Computed values

Li3Ag2AuGa4Al2O12 (C2/m, No. 12) by r2SCAN meta-GGA → compression modulus 154 GPa
CaTi4Mo4Sn3B12 (P-3m1) by DFT (PBEsol) → magnetic moment 0.00 μB/atom
metamunirite (sodium trioxovanadate(V)) by r2SCAN meta-GGA → modulus of rigidity (G) 22 GPa, modulus of elasticity in tension 58 GPa
Mg3Mn(BF4)8 (C2/m, No. 12) by r²SCAN+rVV10 → compression modulus 26 GPa
Cs3Li2GeAsP2 (Cmcm, No. 63) by rev-vdW-DF2 → density 3.82 g/cm^3, energy above the convex hull of competing phases 46 meV atom⁻¹
Hf3SnSi4O16 (P-4m2, No. 115) by r2SCAN meta-GGA → magnetic moment 0.00 μB/atom
CdBe2S3 (Cmc21), P on S's site by the study of a defect (r²SCAN+rVV10, along one configuration coordinate) → acceptor emission bandwidth at RT 0.38 eV, defect Huang-Rhys factor S 9.5
Mo3NH3 (R-3m) by BEEF-vdW → density 8.09 g/cm^3, DOS at the Fermi level 0.49 per eV per atom
Na3CrO4 (P-42m) by r2SCAN meta-GGA → volume per atom 14.4 Å^3/atom
Ti3PdPt3AlGe4 (R3m, No. 160) by r2SCAN meta-GGA → volume per atom 17.5 Å^3/atom
MgPt2Si (P63/mmc, No. 194) by r2SCAN meta-GGA → magnetic moment 0.00 μB/atom
(COS)(CO2)8 (Cm, No. 8), point defect N_O by r²SCAN+rVV10, against HSE06's band edges → donor ionisation energy (EC − ED) 6.07 eV, acceptor CTL w.r.t. VBM 3.22 eV, depth of the defect's deepest level from the nearer band edge 3.22 eV, peak emission energy Eem of the defect 3.01 eV, classical capture barrier 8.33 eV
LaBi2O4I (P4/mmm, No. 123) by DD-r²SCANH with spin-orbit coupling → DD-r2SCANH minimum direct gap minus fundamental gap 0.23 eV
Ni8CrGe7Te8O48 (C2, No. 5) by r²SCAN+U → density 6.12 g/cm^3, energy above the convex hull of competing phases 41 meV atom⁻¹
TlAs (F-43m) by r²SCAN+rVV10 → compression modulus 49 GPa
Y2PbSnGe2 (Pmmn) by r2SCAN meta-GGA → modulus of rigidity (G) 24 GPa, modulus of elasticity in tension 65 GPa
Ra2InPaO6 (P4/mmm, No. 123) by r2SCAN meta-GGA → compression modulus 129 GPa
Cd3Zn4Al4Se12 (P1, No. 1) by r2SCAN meta-GGA → ΔHf -0.86 eV atom⁻¹
scandium(III) telluride (Fddd, No. 70) by r2SCAN meta-GGA → magnetic moment 0.00 μB/atom
CdSe3I2 (P-3, No. 147), (11-24) face by r2SCAN meta-GGA (remark: perhaps lowered by a distortion) → surface energy σ 0.08 J/m^2
Ag9Sb8O24 (Pm) by r2SCAN meta-GGA → magnetic moment 0.00 μB/atom
NiRhCu2ZnAl3 (R3m) by HSEsol → volume per atom 12.5 Å^3/atom
beta-magnesium diphosphate, no spin by r²SCAN+U → ΔHf -2.86 eV atom⁻¹
MnAs2O6 (P-31m, No. 162), (21-31) face by r²SCAN+U → surface energy σ 1.16 J/m^2